compound & symmetry & case & method & remark & result \\
\hline
hydroxylated (101) surface of α-cristobalite SiO$_{2}$, 4.9 OH nm⁻², all single silanols & - & reaction O-SiMe2(NMe2)* + N2H4 → O-SiMe2(NHNH2)* + HNMe2 (co-reactant's ligand exchange; following O-H* + SiMe2(NMe2)2 → O-SiMe2(NMe2)* + HNMe2; the grafted Si is bonded to one O of the surface), 1.63 nm² supercell & ωB97M-V//r²SCAN+rVV10 with a CCSD(T) cluster correction & not checked against measurements & pre-reaction adsorption energy, negative when bound -0.80 eV; ΔE$_{rxn}$ from the separated reactants to the separated products 0.24 eV; product-complex energy relative to the separated reactants (products adsorbed, not yet desorbed) -0.15 eV; E$_{des}$ (product) 0.40 eV \\
a Ge dangling bond (backed by two Si and one Ge) near the interface of SiO2 on relaxed Si0.25Ge0.75(001) & - & 1.4 Å into the Si0.25Ge0.75 from interface 1 & HSE06 & one site in one model; this method failed its lab check on Si and SiC & ε$_{vert}$(0→-1) − E$_{VBM}$(Si$_{0.25}$Ge$_{0.75}$) 0.89 eV; structural relaxation energy after vertical charging, q = 0 to q = -1 0.38 eV; ε$_{vert}$(-1→0) − E$_{VBM}$(Si$_{0.25}$Ge$_{0.75}$) 0.06 eV; structural relaxation energy after vertical charging, q = -1 to q = 0 0.45 eV; total mass-weighted displacement, 0/-1 4.6 amu^½ Å \\
TiP-type HfAs & P6$_{3}$/mmc & DFT-r2SCAN optimised crystal structure & r²SCAN with spin–orbit coupling + Boltzmann transport with a constant mean free path & the same calculation in r2SCAN missed its lab check & ordinary Hall coefficient R$_{0}$ at 295 K in a weak field parallel to a (negative for electron-like carriers) -19.1 ×10⁻¹⁰ m³/C; low-field ordinary R$_{H}$ (295 K, H ∥ c) -8.17 ×10⁻¹⁰ m³/C; low-field ordinary Hall constant at 295 K, averaged over field directions (positive if hole-like) -15.5 ×10⁻¹⁰ m³/C \\
the second transition state in the aqueous cleavage of the Si-N bond of Si(NH2)2(OH)-NHSiH3 (a cluster model of silicon nitride) by F⁻ & - & 3 further explicit waters, etchant at 1 mol/L, associative path; at this point: H transfer & B3LYP-D4/C-PCM & - & Si–N_LG distance (LG: leaving group) 1.940 angstrom; magnitude of the imaginary vibrational frequency 692 1/cm \\
polar orthorhombic Hf$_{0.5}$Zr$_{0.5}$O$_{2}$ (space group 29) with cation-site Sr at 3.12% and compensating O vacancies on 1.56% of the O sublattice & - & (001) film, -3% biaxial strain, Zr$_{16}$Hf$_{15}$SrO$_{63}$ SQS cell, single domain, axis 1 = long axis, axis 3 ∥ P (fluorite reference) & r²SCAN & not checked against measurements; functionals disagree widely & e$_{33}$ -0.43 C/m² \\
Ti-doped antipolar orthorhombic Pbca HfO$_{2}$ with 6.25% of the cation sites occupied by Ti & - & ε$_{xx}$ = ε$_{yy}$ = -1% referred to the polar phase's (111) plane, this phase's own lowest-energy orientation, one SQS realization, Hf$_{30}$Ti$_{2}$O$_{64}$ & GGA-PBEsol & not checked against measurements & relative energy (polar Pca2_1 film = 0) -18.9 meV per formula unit \\
two-atom system of uncharged Ta and Au in free space & - & lowest-energy electronic solution found, vs. two non-interacting atoms & scalar-relativistic PBE0 & not checked against measurements; lacks spin-orbit coupling, which matters here & interaction energy ΔE$_{int}$ at 1.8 Å 5.651 eV; interaction energy ΔE$_{int}$ at 2 Å 0.450 eV; interaction energy ΔE$_{int}$ at 2.2 Å -1.699 eV \\
O vacancy near the interface of a Hf$_{0.5}$Zr$_{0.5}$O$_{2}$ and SiO$_{2}$ bilayer on Si(001), Hf$_{0.5}$Zr$_{0.5}$O$_{2}$ outermost & - & 4.7 Å into the amorphous Hf0.5Zr0.5O2 from interface 3, the second interface of SiO2 with Hf0.5Zr0.5O2, at a site bonded to 2 Hf + 1 Zr & HISS & one site in one model; one charge is only metastable; the glass itself may hold the carrier; includes a wider rearrangement of the stack; not converged with the cell's size; a lower structure may be missing; the same calculation in HSE06 missed its lab check & energy of the +2/+1 charge transition level above the valence-band maximum of silicon 1.48 eV \\
the transition state of the gas-phase ligand exchange SnCl2 + Si2H6 → SnHCl + SiH3SiH2Cl & - & singlet path & ωB97X-D3(BJ) & - & length of the breaking Sn–Cl bond 2.55 angstrom; Mayer bond index of the breaking Sn···Cl bond 0.55; length of the breaking Si–H bond 1.71 angstrom; Mayer bond index of the breaking Si···H bond 0.45; bond-forming Sn···H distance 1.89 angstrom; Mayer bond index for the forming Sn-H bond 0.47 \\
amorphous In-Zn mixed oxide with a molar In-to-Zn ratio of 1:5 & - & O atom (bonded to 4 Zn; 3.11 Å from the defect) at an O vacancy holding one H (charge -1; as H on metal; the missing O was bonded to 1 In and 3 Zn; nearest metals Zn at 1.8 Å, Zn at 2.2 Å, In at 2.3 Å, Zn at 2.5 Å and Zn at 3.1 Å) & HSE06 on r²SCAN geometries & such values missed their lab check; a learned potential made the glass; it may ionize in a larger cell; metals trap two of the electrons, and in HSE06 such forms are almost never as stable as charge +1 & ¹⁷O QCC (C_Q) 1.46 MHz \\
Ir(111), with a quarter layer of O in fcc hollows (2×2) & - & surface Ir atom (bonded to H and 9 Ir, and to B of the adsorbate; 1.1 Å below the adsorbate-free surface's top heavy atom; one of 2 alike) beside reacted BH3 (split into B (on Ir and O), 2 × H (on Ir) and OH (with O from the slab, with no bond to the surface)), coverage 0.98 per nm² & r²SCAN ΔSCF on r²SCAN+rVV10 geometries & its lab check passed, but had no case like this; other products may be lower & Ir 4f7/2 BE (vs. E$_{F}$, one-point calibration to experiment) 60.68 eV; binding energy offset of the iridium 4f7/2 photoemission peak from the substrate's own peak -0.13 eV; Ir 4f7/2 CLS in the initial-state approximation, relative to the substrate peak -0.44 eV; Ir 4f7/2 final-state shift vs. the substrate line 0.31 eV \\
low-density amorphous structure of InGaZnO$_{4}$ at 4.75 grams per cubic centimetre & - & O atom (bonded to 2 In, 1 Ga and 1 Zn at 2.00 to 2.17 Å), defect-free, melt-quenched sample 5 & r²SCAN & such values missed their lab check; a learned potential made the glass & ¹⁷O QCC (C_Q) 1.90 MHz; quadrupolar asymmetry 0.88 \\
bare α-Al2O3(0001) & - & Cl atom (bonded to Al of the surface) of the adsorbed product of the step MoCl5 → MoCl4* + Cl*, coverage 0.73 per nm² & r²SCAN on r²SCAN+rVV10 geometries & the product may have lower forms & ground-state q$_{Bader}$(Cl) -0.81 e; final-state Bader charge of Cl, including the core-hole charge 0.02 e; adsorbate's uptake of Bader electrons in response to core ionisation (overstates the charge transfer) 0.19 \\
c-Si & - & substitutional bismuth impurity (BiSi), defects of charge +1 at 1 × 10²⁰ cm⁻³, no scattering by free electrons or holes & PBEsol (partly with r²SCAN force constants) + T-matrix and Boltzmann transport & the same calculation in r2SCAN missed its lab check on dopants that give free carriers; from a small supercell, whose images affect the defect strongly & average phonon-defect scattering rate at 1 THz 2.5 ns⁻¹; average phonon-defect scattering rate at 1.5 THz 58 ns⁻¹; average phonon-defect scattering rate at 2 THz 560 ns⁻¹; average phonon-defect scattering rate at 3 THz 42 ns⁻¹; average phonon-defect scattering rate at 4 THz 57 ns⁻¹; average phonon-defect scattering rate at 6 THz 73 ns⁻¹ \\
HfO$_{2}$ (hafnium oxide) & Pca2$_{1}$ & nitrogen in an interstitial position (N$_{i}$) & HSE06 & - & nearest-neighbour distance d$_{NN}$ of N (neighbour: O), charge +3 1.40 angstrom; nearest-neighbour distance d$_{NN}$ of N (neighbour: O), charge +2 1.29 angstrom; nearest-neighbour distance d$_{NN}$ of N (neighbour: O), charge +1 1.39 angstrom; nearest-neighbour distance d$_{NN}$ of N (neighbour: O), charge 0 1.33 angstrom; nearest-neighbour distance d$_{NN}$ of N (neighbour: O), charge -1 1.47 angstrom; nearest-neighbour distance d$_{NN}$ of N (neighbour: Hf), charge -3 2.06 angstrom \\
SiH3Cl adsorbed on hydroxylated anatase TiO2(001), with 4.7 terminal OH per nm² & - & coverage 0.78 per nm², intact & r²SCAN+rVV10 & partly dissociated, with a bond stretched by over 18%; the real surface's reconstruction is left out & shortest Cl-Ti bond length between adsorbate and surface 2.42 angstrom; shortest H-Ti bond length between adsorbate and surface 2.09 angstrom; shortest Si-O bond length between adsorbate and surface 1.67 angstrom; largest-magnitude change in Si-Cl bond length on adsorption (signed) 0.495 angstrom; largest-magnitude change in Si-H bond length on adsorption (signed) 0.079 angstrom \\